DFT results

- trigonal ZnCdO2 (space group P3m1), biaxially strained by -0.75% in the (0001) plane: DFT-PBE strain normal to the (0001) plane 0.610 %
- trigonal Mn2ScSb2 (space group P-3m1), biaxially strained by +1.2% in the (0001) plane: DFT-PBEsol strain normal to the (0001) plane -1.221 %
- GaBN2 (space group P3m1), -0.8% biaxial strain in the (0001) plane: DFT-r2SCAN strain normal to the (0001) plane 0.240 %
- Si2GeSn (space group P3m1), +3% biaxial strain in the (0001) plane: DFT-PBE strain normal to the (0001) plane -0.904 %
- hexagonal ReMo3S8 (space group P-6m2), biaxially strained by +3% in the (0001) plane: PBE+D3(BJ) strain normal to the (0001) plane -1.148 %
- trigonal ZnS (space group P3m1), biaxially strained by +1.2% in the (0001) plane: DFT-PBE strain normal to the (0001) plane -0.720 %
- Ta6C2N (space group P312), +1.5% biaxial strain in the (0001) plane: DFT-PBE strain normal to the (0001) plane -1.139 %
- trigonal Nb3TiC2N2 (space group P3m1), biaxially strained by +0.5% in the (0001) plane: DFT-r2SCAN strain normal to the (0001) plane -0.153 %
- Ge2VSbTe5 (space group P3m1), +0.8% biaxial strain in the (0001) plane: rev-vdW-DF2 strain normal to the (0001) plane -0.743 %
- trigonal ZrHf2S3Se3 (space group P3m1), biaxially strained by -0.75% in the (0001) plane: r2SCAN+D3(BJ) strain normal to the (0001) plane 0.307 %
- pyrophanite (MnTiO3) (space group R-3), -1.5% biaxial strain in the (0001) plane: DFT-r2SCAN strain normal to the (0001) plane 1.340 %
- rhombohedral ZnCd5S6 (space group R3), biaxially strained by -1% in the (0001) plane: DFT-PBEsol strain normal to the (0001) plane 0.895 %
- rhombohedral Nb2TaN3 (space group R32), biaxially strained by -1% in the (0001) plane: DFT-PBEsol strain normal to the (0001) plane 0.378 %
- trigonal Ge5Si (space group P-3m1), biaxially strained by -2% in the (0001) plane: DFT-r2SCAN strain normal to the (0001) plane 0.541 %
- trigonal Cu2SrAs2 (space group P-3m1), biaxially strained by -2.4% in the (0001) plane: DFT-r2SCAN strain normal to the (0001) plane 2.448 %
- trigonal GaInN2 (space group P3m1), biaxially strained by +4.5% in the (0001) plane: DFT-PBEsol strain normal to the (0001) plane -2.800 %
- rhombohedral Sb2STe2 (space group R3m), biaxially strained by +0.5% in the (0001) plane: PBE+D3(BJ) strain normal to the (0001) plane -0.560 %
- rhombohedral NbTaLi2S6 (space group R3), biaxially strained by +1% in the (0001) plane: DFT-PBE strain normal to the (0001) plane -0.695 %
- 1T-HfS2 (space group P-3m1), biaxially strained by +2.4% in the (0001) plane: PBE+D3(BJ) strain normal to the (0001) plane -0.982 %
- rhombohedral Cu2AgCo2 (space group R-3m), biaxially strained by +2.4% in the (0001) plane: DFT-PBE strain normal to the (0001) plane -1.638 %
- rhombohedral Ga2TeSe (space group R3m), biaxially strained by -0.75% in the (0001) plane: PBE+D3(BJ) strain normal to the (0001) plane 0.543 %
- trigonal Zn2SSe (space group P3m1), biaxially strained by +3% in the (0001) plane: DFT-PBEsol strain normal to the (0001) plane -1.787 %
- kagome Sn6Mn6Lu, biaxially strained by +2% in the (0001) plane: DFT-PBE strain normal to the (0001) plane -0.737 %
- hexagonal GeSiO4 (space group P63), biaxially strained by -3% in the (0001) plane: DFT-PBE strain normal to the (0001) plane 0.959 %